DFT results

Task: estimate the PBEsol result for tetragonal O3 Pb1 V1 (#99) (+0.75% (001) biaxial strain).
Answer: calculated band gap 0.2 eV

Task: estimate the HSE06@PBE result for Rb4ZrSe4 (P-43m) (-1% biaxial strain in the (110) plane).
Answer: calculated band gap 3.6 eV

Q: What does PBE give for monoclinic Pd1 Se1 Te1 (#14) (+1.6% uniaxial deformation along [001])?
A: The calculated band gap is 0.0 eV.

Q: What does HSE06@PBE give for monoclinic NaOH (P21/m)?
A: The calculated band gap is 4.9 eV.